First-principles data

Q: What does PBEsol on HSE06 geometries give for the O–vacancy complex (Oᵢ–v_Si) in 4H-carborundum [P6₃mc] (4H polytype, charge +1, spin 1/2, on the hexagonal site of Si, about Cs symmetry, nucleus: C with 4 Si at 1.88 to 1.89 Å, 2.88 Å from the atom with the most spin, mean of 2 alike) (remark: a lower, rearranged state exists)?
A: The isotropic HFCC for ¹³C is 16.6 MHz, the dipolar ¹³C hyperfine coupling constant T (A∥ = a_iso + 2T) is 4.54 MHz and the spin-up minus spin-down electron count in the atom's Voronoi cell is 0.044 electrons.